Calculated properties

LDA gives HfPdCu (P4/mmm) a density of states within about 0.2 eV of the Fermi level of 0.483 states/eV per atom.

PBEsol predicts that SmPtSi (I4_1md) has a density of states within about 0.2 eV of the Fermi level of 3.609 states/eV per atom, a spin polarisation near the Fermi level of 85.47 % and a largest spin moment on one atom of 5.506 μB.

AM05 gives the (001) surface of Y4PdNi (C2/c) (5.1 Å film) a density of states within about 0.2 eV of the Fermi level of 1.052 states/eV per atom.

r2SCAN predicts that the Pd2AuBi(110) surface (Fm-3m) (9.3 Å thick film) (remark: doubtful) has a density of states within about 0.2 eV of the Fermi level of 0.433 states/eV per atom.

HSE06 predicts that the Ir3RhAl4(100) surface (I4/mmm) (4.2 Å thick film) has a density of states within about 0.2 eV of the Fermi level of 0.475 states/eV per atom.

HSE06 gives ordered Zr0.5Ti0.5NbN2 (P3m1) a density of states within about 0.2 eV of the Fermi level of 0.216 states/eV per atom.

WC gives CaRhGeSi2 (I4mm) a density of states within about 0.2 eV of the Fermi level of 0.396 states/eV per atom.

r2SCAN+D3(BJ)-ATM gives the LaAu2ZnGa2(11-20) surface (P-3m1) (8.8 Å thick film) a density of states within about 0.2 eV of the Fermi level of 0.596 states/eV per atom.

rev-vdW-DF2 gives ScAu2Al (Fm-3m) a density of states within about 0.2 eV of the Fermi level of 0.455 states/eV per atom and a mean Fermi velocity of 7.023 10⁵ m/s.

PBEsol gives the (110) surface of AgInSn2 (P4/mmm) (7.0 Å film) a density of states within about 0.2 eV of the Fermi level of 0.382 states/eV per atom.

HISS gives the Sc3CuO(110) surface (Cmcm) (12.5 Å thick film) a density of states within about 0.2 eV of the Fermi level of 0.553 states/eV per atom.

MVS gives CaPtAs (P-6m2) a density of states within about 0.2 eV of the Fermi level of 0.415 states/eV per atom and a mean Fermi velocity of 6.812 10⁵ m/s.